DFT results

## an N vacancy near the interface of SiO2 on Si3N4, 1.8 Å into the amorphous Si3N4 from interface 1, at a site bonded to 3 Si
DFT-HSE06 results
remark: one site in one model; a metastable level; the defect moves or rebonds away from this site; this method missed its lab check; includes rebonding
vertical trap level ET − EV(a-Si3N4) for charge +1 → 0: 4.14 eV
structural relaxation energy after vertical charging, q = +1 to q = 0: 1.68 eV
vertical trap level ET − EV(a-Si3N4) for charge 0 → +1: 1.03 eV
structural relaxation energy after vertical charging, q = 0 to q = +1: 1.44 eV
ΔQ (+1/0): 5.1 amu^½ Å